Simulation summary

r²SCAN on r²SCAN+rVV10 geometries run on hydroxylated monoclinic HfO2 (001) facet with 7.6 μ-OH groups per nm², Hf atom (bonded to 4 N, and to 2 O of the surface) of intact adsorbed Hf(NMe2)4, at a coverage of 0.95/nm² (remark: at best metastable, as a reacted form is lower) finished: Bader charge of Hf (ground state) = 2.47 e, Bader charge of Hf (with the core hole, counting its charge) = 2.48 e, adsorbate's gain of Bader electrons with the core hole (which overstates the charge transfer) = 0.25
r²SCAN run on NbB2 [P6/mmm], Hf migration by the vacancy mechanism, on Nb's site, paired with a vacancy of Nb finished: Bader charge of Hf (at the transition state) = 1.64 e, magnetic moment of Hf (at the transition state) = 0 μB, relaxation volume (at the transition state) = 3.7 Å³, shortest Hf-B distance (at the transition state) = 2.17 Å, shortest Hf-Nb distance (at the transition state) = 2.78 Å